Calculated properties

Crystal  Symmetry  Functional  CBM effective mass [m0]
Na2FeTeO6  R3  r²SCAN+U  3.50
Ba8Mn8O21  Pm  r²SCAN+U  15.00
Rb2MnZr3O8  R3m  r²SCAN+U  2.20
Li2CrV3O8  C2/c  r²SCAN+U  2.70
GaAlTe2  P-6m2  r²SCAN+rVV10  0.41
LiCoPtS4  Imma  DFT (r2SCAN)  0.47
BaSiP2  C2/c  r²SCAN+rVV10  0.41
CdRhIO6  P-31c  DFT (r2SCAN)  0.56
ThCr2Si2-type TlCo2Se2  -  DFT (r2SCAN)  1.10
TlAg2SnBr8  P-1  r²SCAN+rVV10  2.90
K2LaPuO4  P2/m  DFT (r2SCAN)  4.30
RbTa(PO4)2  P-3  DFT (r2SCAN)  2.60
Fr2LiDyI6  Fm-3m  r²SCAN+rVV10  1.10
CsMgMoCl6  P312  r²SCAN+U+rVV10  9.40
SrCaLaBiO6  P-4n2  DFT (r2SCAN)  0.62
CeAgNSe  P4/nmm  DFT (r2SCAN)  7.40